Q: What does LDA give for the orthorhombic RuSbP(110) surface [Pmn2_1] (film thickness 10.6 Å) (remark: doubtful: it includes the strain energy of another functional's geometry)?
A: The surface energy is 1.39 J/m2.

Q: What does PBEsol give for the (100) face of orthorhombic TaIr intermetallic [Pmma] (film thickness 13.7 Å)?
A: The surface energy is 2.59 J/m2.

Q: What does r2SCAN give for the orthorhombic tantalum molybdenum silicide Ta3MoSi2(110) surface [Fmm2] (film thickness 6.5 Å)?
A: The surface energy is 2.58 J/m2.

Q: What does SevenNet-l3i5 (machine-learned potential) give for the half-Heusler ZrIrAs(110) surface (film thickness 17.2 Å)?
A: The surface energy is 1.29 J/m2.

Task: estimate the r²SCAN+SOC result for the hexagonal tantalum molybdenum carbide TaMo2C(11-20) surface [P6_3/mmc] (film thickness 7.5 Å).
Answer: surface energy 2.89 J/m2

Task: estimate the HSE06 result for the monoclinic copper cadmium indium selenide Cu2CdIn2Se5(010) surface [Cm] (film thickness 6.2 Å) (remark: doubtful: it includes the strain energy of another functional's geometry).
Answer: surface energy 0.46 J/m2

Q: What does BEEF-vdW give for the monoclinic potassium iridium oxide K2IrO4(001) surface [C2/m] (film thickness 11.6 Å) (remark: doubtful: it includes the strain energy of another functional's geometry)?
A: The surface energy is 0.45 J/m2.

Q: What does PBEsol give for the (110) face of tetragonal Ca3Mg4La intermetallic [P4/mmm] (film thickness 11.1 Å)?
A: The surface energy is 0.70 J/m2.